Task: estimate the ωB97M-V//r2SCAN+rVV10 result for the reaction Pb(CH3)* + F* + Al(CH3)3(g) → Pb(CH3)2* + AlF(CH3)2(g) at a top Pb atom (originally bonded to 7 F) on β-PbF2(111) (1.35 nm² cell) (remark: not checked against measurements; may include a rearrangement of the surface).
Answer: reaction energy ΔE for taking up the ligand 0.49 eV